First-principles data

formula, space group, system, method, remark, result
(110) B2 RuAl surface, Pm3̄m, d_slab = 16.8 Å, DFT-LDA, -, density of states within about 0.2 eV of the Fermi energy 0.869 states/eV per atom
Cu3Zn, Pmmm, "(110) surface, 4.2 Å film", DFT (PBE), -, computed bandgap 0.0 eV
(100) Pd₂GeSi surface, Pmn2₁, d_slab = 3.5 Å, DFT (PBE), doubtful: it includes the strain energy of another functional's geometry, E_surf 1.2 J m⁻²
(001) ZrTiO₄ surface, P2₁, d_slab = 5.1 Å, RPBE, doubtful: it includes the strain energy of another functional's geometry, E_surf 2.0 J m⁻²
(001) CaAg surface, Cmcm, d_slab = 18.3 Å, r2SCAN meta-GGA, -, E_surf 0.7 J m⁻²
(100) Ga₃AsSb₂ surface, Imm2, d_slab = 8.6 Å, r2SCAN meta-GGA, -, E_vac − E_CBM 4.0 eV
Fe₂SnSi, P6̄m2, -, PET-OMat-S (machine-learned potential), -, compression modulus 132 GPa
MoSeTe, R3m, "sheet, 2 layers", PBE+D3(BJ), doubtful, E_vac − E_CBM 3.4 eV